[DFT (PBEsol)] Co3Ru4Re in Cmm2, 1.5 GPa: lattice constant a = 5.238 Å, lattice constant b = 8.221 Å, lattice constant c = 4.556 Å, density = 12.99 g/cm³, mean distance to the nearest neighbour = 2.535 Å, mean distance from the Re site to its 12 nearest neighbours = 2.599 Å
[r2SCAN meta-GGA] Hf5Te4 in I4/m, +1% biaxial strain parallel to (001): volume = 24 Å³ per atom